compound; system; theory; remark; total energy minus that of the AcB CbA stacking [meV per unit cell]; interlayer separation measured between the facing planes of atoms [Å]
bilayer of PtSSe (S-Pt-Se from the bottom) on PtSSe (Se-Pt-S from the bottom) in AcB BaC stacking; site letters run upward through the stack, cations lowercase and anions uppercase; optB86b-vdW; "not checked against measurements; sensitive to the choice of valence shells"; 85.99; 3.569
bilayer of BiTeI (Te-Bi-I from the bottom) on BiTeI (I-Bi-Te from the bottom) with its upper layer shifted 1/6 of the cell's long diagonal from AcB BaC stacking; sites lettered from the bottom, anions in capitals, AcB CbA is at 1/3; r2SCAN+rVV10; not checked against measurements; 60.65; 3.769